Formula, System, Functional, Remark, Result
amorphous In-Ga-Zn oxide (In:Ga:Zn = 1:1:4), "O atom (bonded to 1 Ga and 3 Zn; 2.81 Å from the defect) at an O vacancy with one H 2.9 Å away (charge -1; as H on metal; the missing O was bonded to 4 Zn; the metals nearest to the vacant site are Zn at 1.1 Å, Zn at 1.6 Å, Zn at 2.2 Å, Zn at 3.2 Å and Zn at 3.3 Å)", HSE06 on r2SCAN geometries, "such values missed their lab check; a learned potential made the glass; metals trap two of the electrons, and in HSE06 such forms are almost never as stable as charge +1; includes a lasting rearrangement of the glass", quadrupole coupling C_Q of ¹⁷O -1.96 MHz
amorphous In-Zn oxide (In:Zn = 5:1), "O atom (neighbours In at 2.08 Å (which has 5 O), Zn at 2.11 Å (4 O), In at 2.20 Å (5 O), In at 2.36 Å (6 O); 2.85 Å from the defect) at an O vacancy (charge 0; the missing O was bonded to 2 In and 1 Zn; nearest metals Zn at 1.7 Å, In at 2.1 Å, In at 2.5 Å, Zn at 2.7 Å and In at 3.0 Å)", r2SCAN, such values missed their lab check; a learned potential made the glass; it may ionize in a larger cell, quadrupole coupling C_Q of ¹⁷O 3.53 MHz; field-gradient asymmetry η 0.65
"amorphous mixed oxide of indium, gallium and zinc in the atomic proportions 2:1:3", "O atom (bonded to 2 In, 1 Ga and 1 Zn at 1.87 to 2.21 Å), defect-free quenched configuration #3", HSE06 on r2SCAN geometries, "such values missed their lab check; a learned potential made the glass; the sign means little, as η is near 1", quadrupole coupling C_Q of ¹⁷O 1.67 MHz
"amorphous mixed oxide of indium, gallium and zinc in the atomic proportions 4:1:1", "O atom (bonded to 2 In and 1 Ga; 3.15 Å from the defect) at an O vacancy (charge 0; the missing O was bonded to 2 In, 1 Ga and 1 Zn; nearest metals Zn at 1.7 Å, Ga at 2.0 Å, In at 2.4 Å, In at 2.6 Å and Ga at 3.2 Å)", HSE06 on r2SCAN geometries, such values missed their lab check; a learned potential made the glass, quadrupole coupling C_Q of ¹⁷O 5.72 MHz
a-In2O3, "O atom (bonded to 3 In; 3.06 Å from the defect) at an O vacancy (charge +2; the missing O was bonded to 4 In; nearest metals In at 2.5 Å, In at 2.5 Å, In at 2.5 Å, In at 2.7 Å and In at 3.5 Å)", r2SCAN, such values missed their lab check; a learned potential made the glass, quadrupole coupling C_Q of ¹⁷O 5.70 MHz; field-gradient asymmetry η 0.46
amorphous Ga-Zn oxide (Ga:Zn = 5:1), "O atom (bonded to 3 Ga at 1.86 to 1.88 Å), defect-free, quenched sample 3", HSE06 on r2SCAN geometries, such values missed their lab check; a learned potential made the glass, quadrupole coupling C_Q of ¹⁷O 5.38 MHz
"amorphous mixed oxide of indium, gallium and zinc in the atomic proportions 3:2:1", "O atom (bonded to 3 In at 2.11 to 2.20 Å), defect-free quenched configuration #8", r2SCAN, such values missed their lab check; a learned potential made the glass, quadrupole coupling C_Q of ¹⁷O 5.44 MHz; field-gradient asymmetry η 0.32
amorphous In-Zn oxide (In:Zn = 2:1), "O atom (bonded to 4 In at 2.13 to 2.29 Å), defect-free, quenched sample 4", HSE06 on r2SCAN geometries, such values missed their lab check; a learned potential made the glass, quadrupole coupling C_Q of ¹⁷O -1.45 MHz
a-GaZnO (Ga:Zn = 1:1), "O atom (bonded to 1 Ga and 3 Zn at 1.90 to 1.98 Å), defect-free quenched configuration #6", r2SCAN, such values missed their lab check; a learned potential made the glass, quadrupole coupling C_Q of ¹⁷O 2.72 MHz; field-gradient asymmetry η 0.53
a-InZnO (In:Zn = 1:3), "O atom (bonded to 1 In and 3 Zn; 3.36 Å from the defect) at interstitial H (charge +1; as a hydroxyl; nearest metals Zn at 2.4 Å, Zn at 2.4 Å, Zn at 2.6 Å, In at 2.6 Å and In at 2.9 Å)", HSE06 on r2SCAN geometries, such values missed their lab check; a learned potential made the glass, quadrupole coupling C_Q of ¹⁷O -1.59 MHz
a-InZnO (In:Zn = 1:5), "O atom (bonded to 4 Zn; 2.93 Å from the defect) at interstitial H (charge -1; as a hydroxyl; nearest metals Zn at 2.3 Å, Zn at 2.3 Å, Zn at 2.6 Å, In at 2.6 Å and In at 2.6 Å)", r2SCAN, "such values missed their lab check; a learned potential made the glass; metals trap two of the electrons, and in HSE06 such forms are almost never as stable as charge +1; the sign means little, as η is near 1", quadrupole coupling C_Q of ¹⁷O -1.98 MHz; field-gradient asymmetry η 0.98
amorphous In-Ga oxide (In:Ga = 1:2), "O atom (bonded to 3 In and 1 Ga; 3.14 Å from the defect) at an O vacancy holding two H (charge +2; as one H on metal and a hydroxyl; the missing O was bonded to 2 Ga; nearest metals Ga at 1.8 Å, Ga at 2.0 Å, Ga at 2.7 Å, In at 3.3 Å and In at 3.5 Å)", HSE06 on r2SCAN geometries, such values missed their lab check; a learned potential made the glass, quadrupole coupling C_Q of ¹⁷O 1.55 MHz
"amorphous mixed oxide of indium, gallium and zinc in the atomic proportions 1:4:1", "O atom (bonded to 3 Ga; 2.29 Å from the defect) at an O vacancy (charge 0; the missing O was bonded to 1 In and 3 Ga; nearest metals Ga at 1.5 Å, Ga at 2.0 Å, Ga at 2.4 Å, In at 2.5 Å and Ga at 3.2 Å)", r2SCAN, such values missed their lab check; a learned potential made the glass, quadrupole coupling C_Q of ¹⁷O 4.41 MHz; field-gradient asymmetry η 0.63
amorphous Ga2O3, "O atom (bonded to 3 Ga; 2.82 Å from the defect) at an O vacancy (charge 0; the missing O was bonded to 3 Ga; nearest metals Ga at 1.4 Å, Ga at 1.8 Å, Ga at 2.2 Å, Ga at 2.8 Å and Ga at 3.0 Å)", LAK on r2SCAN geometries, such values missed their lab check; a learned potential made the glass, quadrupole coupling C_Q of ¹⁷O 3.59 MHz
amorphous In-Ga oxide (In:Ga = 1:1), "O atom (bonded to 3 In and 1 Ga at 1.97 to 2.27 Å), defect-free, quenched sample 7", HSE06 on r2SCAN geometries, such values missed their lab check; a learned potential made the glass, quadrupole coupling C_Q of ¹⁷O 1.18 MHz
a-GaZnO (Ga:Zn = 2:1), "O atom (bonded to 3 Ga; 3.70 Å from the defect) at an O vacancy (charge +2; the missing O was bonded to 2 Ga and 2 Zn; nearest metals Ga at 2.2 Å, Zn at 2.4 Å, Ga at 2.4 Å, Zn at 2.7 Å and Zn at 2.8 Å)", LAK on r2SCAN geometries, such values missed their lab check; a learned potential made the glass, quadrupole coupling C_Q of ¹⁷O 5.07 MHz
"amorphous mixed oxide of indium, gallium and zinc in the atomic proportions 1:3:2", "O atom (bonded to 2 In, 1 Ga and 1 Zn; 2.93 Å from the defect) at an O vacancy (charge 0; the missing O was bonded to 2 In, 1 Ga and 1 Zn; nearest metals In at 1.8 Å, Zn at 1.9 Å, In at 2.3 Å, Zn at 3.2 Å and Ga at 3.2 Å)", LAK on r2SCAN geometries, such values missed their lab check; a learned potential made the glass; includes a lasting rearrangement of the glass, quadrupole coupling C_Q of ¹⁷O 2.34 MHz
a-InGaO (In:Ga = 2:1), "O atom (bonded to 4 In; 3.73 Å from the defect) at interstitial H (charge -1; as a hydroxyl; nearest metals In at 2.4 Å, In at 2.5 Å, In at 2.5 Å, In at 2.6 Å and Ga at 3.0 Å)", r2SCAN, "such values missed their lab check; a learned potential made the glass; metals trap two of the electrons, and in HSE06 such forms are almost never as stable as charge +1; includes a lasting rearrangement of the glass; the sign means little, as η is near 1", quadrupole coupling C_Q of ¹⁷O -1.32 MHz; field-gradient asymmetry η 0.95
"amorphous mixed oxide of indium, gallium and zinc in the atomic proportions 2:1:1", "O atom (bonded to 3 In and 1 Ga; 2.92 Å from the defect) at an O vacancy with one H 2.1 Å away (charge -1; as H on metal; the missing O was bonded to 2 In and 1 Ga; the metals nearest to the vacant site are Ga at 1.5 Å, In at 1.7 Å, In at 2.3 Å, Ga at 3.8 Å and In at 3.9 Å)", r2SCAN, "such values missed their lab check; a learned potential made the glass; metals trap two of the electrons, and in HSE06 such forms are almost never as stable as charge +1", quadrupole coupling C_Q of ¹⁷O 1.48 MHz; field-gradient asymmetry η 0.77
low-density amorphous InGaZnO4 (5.24 g/cm³), "O atom (bonded to 2 In and 2 Zn; 3.78 Å from the defect) at an O vacancy with one H 2.6 Å away (charge -1; as H on metal; the missing O was bonded to 2 In and 2 Zn; the metals nearest to the vacant site are In at 1.6 Å, In at 2.0 Å, Zn at 2.2 Å, Zn at 2.3 Å and Ga at 3.4 Å)", LAK on r2SCAN geometries, "such values missed their lab check; a learned potential made the glass; metals trap two of the electrons, and in HSE06 such forms are almost never as stable as charge +1", quadrupole coupling C_Q of ¹⁷O 1.62 MHz
amorphous In-Ga-Zn oxide (In:Ga:Zn = 1:2:1), "O atom (bonded to 3 In and 1 Ga; 3.22 Å from the defect) at an O vacancy (charge +2; the missing O was bonded to 1 In, 1 Ga and 1 Zn; nearest metals In at 2.1 Å, Zn at 2.3 Å, Ga at 2.6 Å, Ga at 3.7 Å and Ga at 3.9 Å)", HSE06 on r2SCAN geometries, such values missed their lab check; a learned potential made the glass, quadrupole coupling C_Q of ¹⁷O -3.48 MHz
"amorphous mixed oxide of indium, gallium and zinc in the atomic proportions 10:1:1", "O atom (of a hydroxyl; neighbours In at 2.16 Å (which has 6 O), In at 2.22 Å (5 O), In at 2.46 Å (6 O); H at 0.970 Å; 0.97 Å from the defect) at interstitial H (charge +1; as a hydroxyl; nearest metals In at 2.5 Å, In at 2.6 Å, In at 2.6 Å, In at 2.8 Å and In at 3.1 Å)", r2SCAN, such values missed their lab check; a learned potential made the glass; includes a lasting rearrangement of the glass, quadrupole coupling C_Q of ¹⁷O -5.73 MHz; field-gradient asymmetry η 0.28
"amorphous mixed oxide of indium, gallium and zinc in the atomic proportions 5:1:3", "O atom (bonded to 3 In and 1 Zn; 3.00 Å from the defect) at an O vacancy holding one H (charge -1; as H on metal; the missing O was bonded to 2 In and 2 Zn; nearest metals Zn at 1.7 Å, Zn at 2.0 Å, In at 2.3 Å, In at 2.4 Å and Ga at 3.5 Å)", HSE06 on r2SCAN geometries, "such values missed their lab check; a learned potential made the glass; it may ionize in a larger cell; metals trap two of the electrons, and in HSE06 such forms are almost never as stable as charge +1; the sign means little, as η is near 1", quadrupole coupling C_Q of ¹⁷O -2.02 MHz
a-InZnO (In:Zn = 1:1), "O atom (bonded to 2 In and 2 Zn at 1.97 to 2.32 Å), defect-free quenched configuration #5", HSE06 on r2SCAN geometries, such values missed their lab check; a learned potential made the glass, quadrupole coupling C_Q of ¹⁷O 2.95 MHz